{"formula": "amorphous SiO₂ with a surface OH density of 4.1 nm⁻²", "case": "band of the O-C stretch of CH3 bonded to O (mixed with the skeletal bend at Si bonded to C and three O; Si-O stretch of O bonded to C and Si; the higher in wavenumber of 2 such; one mode per cell) at the reacting site after the step O-H* + SiPh(OMe)3 → O-SiPh(OMe)2* + MeOH, 1.5 nm² per periodic cell", "xc": "rev-vdW-DF2", "remark": "one small patch, and a learned potential made the glass; the product may have lower forms", "mean length of the stretching bonds [Å]": 1.433}
{"formula": "Si(001)-2×1 with adsorbed H on all spectator sites", "case": "band of the Si-H stretch of SiH2 bonded to two Si (the higher in wavenumber of 2 such; one mode per cell) at the reacting site before the step Cl* + H* → HCl(g) (with both atoms from the first of two neighbouring top atoms that aren't dimerised (SiH-Cl and SiH-H); each site atom also has an outer H), 2.4 nm² per periodic cell", "xc": "PBEsol", "mean length of the stretching bonds [Å]": 1.499}
{"formula": "β-Si3N4(0001) with 6.0 NH2 and 6.0 NH per nm²", "case": "band of the N-H stretch of weakly hydrogen-bonded NH bonded to two Si (one mode per cell) at the reacting site after the step N-H* + SiH3(NiPr2) → N-SiH3* + HNiPr2, 1.5 nm² cell", "xc": "PBEsol", "remark": "the product may have lower forms", "mean length of the stretching bonds [Å]": 1.034}
{"formula": "2×1-reconstructed (100) face of germanium with each row consisting of identically oriented OH–Ge–Ge–H dimers", "case": "band of the antisymmetric C-H stretch of CH3 bonded to N (the 2nd highest in wavenumber of 3 such; one mode per cell) at the reacting site after the step O-H* + Hf(NEtMe)4 → O-Hf(NEtMe)3* + HNEtMe, 1.3 nm² per periodic cell", "xc": "r²SCAN+rVV10", "remark": "the product may have lower forms", "mean length of the stretching bonds [Å]": 1.096, "Cartesian force constant between the bond's two atoms (along the bond) [eV/Å²]": 28.9}
{"formula": "hydroxylated m-ZrO₂(1̄11) (4.5 μ-OH per nm²)", "case": "band of the O-H stretch of OH bonded to two Zr (4 modes per cell) at the reacting site before the step O-H* + MoO2Cl2 → O-MoO2Cl* + HCl, 1.3 nm² per periodic cell", "xc": "rev-vdW-DF2", "mean length of the stretching bonds [Å]": 0.975}
{"formula": "NH₂/H-terminated AlN(101̄0) (one NH₂ on each surface Al, one H on each surface N)", "case": "band of the Al-N stretch of NH2 bonded to Al and Hf (one mode per cell) at the reacting site after the step N-H* + HfCl4 → N-HfCl3* + HCl, 0.9 nm² per periodic cell", "xc": "r²SCAN+rVV10", "remark": "the product may have lower forms", "mean length of the stretching bonds [Å]": 1.901}
{"formula": "(1̄11) facet of monoclinic HfO₂ hydroxylated to 2.3 terminal and 2.3 bridging OH sites per nm²", "case": "band of the C-O stretch of CO bonded to Mo (the lower in wavenumber of 2 such; 2 modes per cell) at the reacting site after the step Mo(CO)6 → Mo(CO)5* + CO, 1.3 nm² per periodic cell", "xc": "r²SCAN+rVV10", "remark": "the product may have lower forms", "mean length of the stretching bonds [Å]": 1.146, "Cartesian force constant between the bond's two atoms (along the bond) [eV/Å²]": 103.3}
{"formula": "chlorinated α-Al2O3(0001), with 5.1 terminal Cl and 5.1 bridging OH per nm²", "case": "band of the O-H stretch of OH bonded to three Al (7 modes per cell), 1.4 nm² per periodic cell", "xc": "PBEsol", "mean length of the stretching bonds [Å]": 0.986}
{"formula": "GaN(0001), with OH on three in four of the top Ga atoms and H2O on the rest", "case": "band of the Ga-O stretch of OH2 bonded to Ga (mixed with the torsion of OH bonded to Ga; 3 modes per cell), 1.0 nm² cell", "xc": "PBEsol", "remark": "the slab has an unscreened polarization field", "mean length of the stretching bonds [Å]": 1.927}
{"formula": "H-capped, bilayer-stepped (0001) surface of the 4H polytype of SiC", "case": "band of the Si-H stretch of SiH bonded to three C (one mode per cell) at the reacting site before the step H* + H* → H2(g) (at an atom of a step's edge and the lower terrace's nearest (C-H and Si-H); with very narrow terraces), 2.6 nm² per periodic cell", "xc": "PBEsol", "mean length of the stretching bonds [Å]": 1.507}